Computed values

scheelite ZrGeO₄, Pb_Ge defect, 1 of 4 replaced | HSE06 | lattice constant a: 4.955 Å | lattice constant c: 10.59 Å | mean distance from the doped site to its 4 nearest neighbours: 2.020 Å | change in volume per atom: 4.267 %
Ba2Al4Si3Ge (C222), Sn substituting for Si (5-fold site), 1 in 9 | r²SCAN | lattice constant a: 6.683 Å | lattice constant b: 6.739 Å | lattice constant c: 10.09 Å | mean distance from the doped site to its 5 nearest neighbours: 2.832 Å | change in volume per atom: 2.079 %
Cr₂As (P4/nmm, #129) | GGA-PBEsol (remark: doubtful) | lattice constant a: 3.499 Å | lattice constant c: 6.222 Å | density: 7.801 g/cm³ | mean distance to the nearest neighbour: 2.426 Å | shortest distance between two atoms: 2.402 Å; vs measured: a = 3.61, c = 6.33 Å (tetragonal), density = 7.04 g/cm³ (tetragonal, 298 K)
Al₅Ni₂Ti, slab cut parallel to the (100) plane, roughly 8 angstroms thick, using the ordered phase's crystallographic axes | GGA-PBEsol | lattice constant a: 3.910 Å | lattice constant b: 14.25 Å | mean distance to the nearest neighbour: 2.463 Å | height between the outermost atoms: 6.063 Å
Sn₅Co₂Lu₄ (C2/m, #12) | r²SCAN | lattice constant a: 13.56 Å | lattice constant b: 4.309 Å | lattice constant c: 10.43 Å | density: 9.649 g/cm³ | mean distance to the nearest neighbour: 2.711 Å | β of the conventional cell: 127.1 °
Nb2Pt3 (C2/m), Fe substituting for Pt (next to 8 Nb and 4 Pt), 1 in 21 | r²SCAN | lattice constant a: 4.868 Å | lattice constant b: 14.29 Å | lattice constant c: 2.802 Å | mean distance from the doped site to its 12 nearest neighbours: 2.811 Å | change in volume per atom: -0.665 %
SnIn₂ZnP₄ (I4̄2m, #121) | r²SCAN | lattice constant a: 5.778 Å | lattice constant c: 11.57 Å
NiPSe₃ (R3̄, #148) | HSE06+D3 (remark: not the ground state) | lattice constant a: 6.146 Å | lattice constant c: 20.20 Å | density: 4.924 g/cm³ | mean distance to the nearest neighbour: 2.265 Å | mean spacing of the layers: 6.734 Å